Task: estimate the r²SCAN result for Sc4C2TeSe in P-6m2.
Answer: electrons per atom (filled shells, Te 5p) 4.6, band centre from the Fermi level (filled shells, Te 5p) -3.46 eV, electrons per atom (filled shells, Se 4p) 4.8 and band centre from the Fermi level (filled shells, Se 4p) -3.97 eV

Task: estimate the r2SCAN+rVV10 result for monoclinic NbTe$_{2}$I$_{2}$ in C2/m.
Answer: formation energy -0.48 eV per atom

Q: What does r²SCAN give for tetragonal K$_{2}$AuPuO$_{6}$ in I4/mmm?
A: The hole mass (in the ab plane) is 0.74 m_e.

Task: estimate the r²SCAN result for cubic Sr$_{12}$Pd$_{6}$Bi in Im$\bar{3}$.
Answer: nearest neighbours (Pd–Pd) 2.68 Å, nearest neighbours (Sr–Pd) 2.99 Å and nearest neighbours (Sr–Bi) 3.94 Å

Task: estimate the r²SCAN result for triclinic Li$_{2}$Mg$_{2}$Si$_{4}$O$_{11}$ in P$\bar{1}$.
Answer: nearest neighbours (Si–O) 1.58 Å, nearest neighbours (Li–O) 1.92 Å and nearest neighbours (Mg–O) 1.98 Å

Task: estimate the r²SCAN result for SrAg2ZnGa in Imm2.
Answer: quadrupole coupling size (Zn) 5.56 MHz, highest NQR line (Zn) 1.65 MHz, field gradient Vzz (Ga) 2.90 ×10²¹ V/m², field gradient's asymmetry (Ga) 0.86, quadrupole coupling size (Ga) 12.0 MHz and highest NQR line (Ga) 6.69 MHz

Task: estimate the r2SCAN+rVV10 result for hexagonal Nd$_{3}$CuGeSe$_{7}$ in P6$_{3}$.
Answer: distance to the next valence band 0.00 eV

Task: estimate the r²SCAN result for KLaCdO3 in P21/m.
Answer: energy above hull 54 meV/atom, cohesive energy 4.67 eV/atom and density 5.83 g/cm³